With DFT (r2SCAN), we obtain for L12 VRh3 an electronic density of states near the Fermi level (within about 0.2 eV) of 0.554 states/eV per atom, an average vF of 5.125 10⁵ m/s, a GH of 171.5 GPa, a VRH Young's modulus of 427.2 GPa, a second-order elastic constant C11 of 444.9 GPa and a second-order elastic constant C12 of 197.1 GPa.
Calculations on Ta2VC3 (P-6) with vdW-DF-cx yield an electronic density of states near the Fermi level (within about 0.2 eV) of 0.487 states/eV per atom, a GH of 82.06 GPa, a VRH Young's modulus of 223.0 GPa, a second-order elastic constant C11 of 304.9 GPa, a second-order elastic constant C12 of 231.2 GPa and a second-order elastic constant C13 of 192.3 GPa.
With DFT-LDA, we obtain for GeSi2C2Sn (Imm2) (+1.5% biaxial strain in the (010) plane, other dimensions held) an electronic density of states near the Fermi level (within about 0.2 eV) of 0.266 states/eV per atom, an E_strain of 6.602 meV per atom and a mean in-plane stress (negative in compression) of 4.559 GPa.
Calculations on Mn4NiZn5 (No. 65) (+1% biaxial strain in the (001) plane) with DFT (PBEsol) yield an electronic density of states near the Fermi level (within about 0.2 eV) of 0.633 states/eV per atom, a spin polarization around the Fermi energy of -44.84 %, a largest atomic spin magnetic moment of 2.725 μ_B, an E_strain of 0.284 meV per atom and a mean in-plane stress (negative in compression) of 0.531 GPa.
With DFT (r2SCAN), we obtain for PtNiGeSi (No. 6) (-2% biaxial strain in the (010) plane) an electronic density of states near the Fermi level (within about 0.2 eV) of 0.329 states/eV per atom.
Calculations on HfZrTiSe6 (P3m1) with r²SCAN+rVV10 (remark: doubtful) yield an electronic density of states near the Fermi level (within about 0.2 eV) of 0.387 states/eV per atom.
With DFT (r2SCAN), we obtain for Mg2LaTaO6 (No. 123) an electronic density of states near the Fermi level (within about 0.2 eV) of 0.165 states/eV per atom.
Calculations on a two-dimensional structure of CuSnO2 with RPBE yield an electronic density of states near the Fermi level (within about 0.2 eV) of 0.249 states/eV per atom.
Calculations on TiNbRh4Al2 (No. 25) with DFT (PBEsol) yield an electronic density of states near the Fermi level (within about 0.2 eV) of 0.717 states/eV per atom.
Calculations on Zr2HfN3 (No. 71) (on the lattice of Zr2TiN3) with DFT (r2SCAN) yield an electronic density of states near the Fermi level (within about 0.2 eV) of 0.296 states/eV per atom.
With DFT (r2SCAN), we obtain for Pt3PdGeSi3 (No. 6) an electronic density of states near the Fermi level (within about 0.2 eV) of 0.240 states/eV per atom.
Calculations on In2Se (No. 139) (on the lattice of Ag2Se) with DFT (PBEsol) (remark: doubtful) yield an electronic density of states near the Fermi level (within about 0.2 eV) of 0.397 states/eV per atom and an average vF of 6.323 10⁵ m/s.
Calculations on Cd2NF (No. 164) with DFT-LDA yield an electronic density of states near the Fermi level (within about 0.2 eV) of 0.213 states/eV per atom and an average vF of 2.131 10⁵ m/s.
With DFT (PBEsol), we obtain for NiSi (No. 59) (+3.6% biaxial strain in the (010) plane) an electronic density of states near the Fermi level (within about 0.2 eV) of 0.296 states/eV per atom, an average vF of 5.837 10⁵ m/s, an E_strain of 16.61 meV per atom and a mean in-plane stress (negative in compression) of 5.013 GPa.
Calculations on ordered TiW0.5Mo0.5C2 (No. 12) (+2% biaxial strain in the (001) plane) with DFT (r2SCAN) yield an electronic density of states near the Fermi level (within about 0.2 eV) of 0.314 states/eV per atom, an E_strain of 16.77 meV per atom and a mean in-plane stress (negative in compression) of 12.84 GPa.
With AM05, we obtain for TaMn3Zn4 (Cmmm) an electronic density of states near the Fermi level (within about 0.2 eV) of 0.666 states/eV per atom, a spin polarization around the Fermi energy of -17.85 % and a largest atomic spin magnetic moment of 2.963 μ_B.
Calculations on Pb5C3Ge2 (No. 119) (at 3 GPa) with DFT-LDA yield an electronic density of states near the Fermi level (within about 0.2 eV) of 0.299 states/eV per atom.
With DFT (r2SCAN), we obtain for MoGe (No. 191) an electronic density of states near the Fermi level (within about 0.2 eV) of 0.577 states/eV per atom.
With DFT (PBEsol), we obtain for ordered Ta0.4Nb0.6N (No. 187) (-2.4% biaxial strain in the (0001) plane) an electronic density of states near the Fermi level (within about 0.2 eV) of 0.073 states/eV per atom, an E_strain of 32.37 meV per atom and a mean in-plane stress (negative in compression) of -20.86 GPa.
With DFT (PBE), we obtain for NbRuO4 (Cmmm) (-0.5% biaxial strain in the (010) plane) an electronic density of states near the Fermi level (within about 0.2 eV) of 0.662 states/eV per atom.
Calculations on LaB6 (No. 221) with vdW-DF-cx yield an electronic density of states near the Fermi level (within about 0.2 eV) of 0.128 states/eV per atom.
With rev-vdW-DF2, we obtain for AlB2N2P (No. 156) an electronic density of states near the Fermi level (within about 0.2 eV) of 0.130 states/eV per atom.
Calculations on TiNiAl2 (No. 139) (+4.5% uniaxial strain along [001], other dimensions held) with DFT (r2SCAN) yield an electronic density of states near the Fermi level (within about 0.2 eV) of 0.539 states/eV per atom, an average vF of 3.430 10⁵ m/s, a spin polarization around the Fermi energy of 29.07 % and a largest atomic spin magnetic moment of 1.165 μ_B.
Calculations on Sc2Ni2Sn (No. 127) (+1.5% uniaxial strain along [001]) with PW91 yield an electronic density of states near the Fermi level (within about 0.2 eV) of 0.719 states/eV per atom.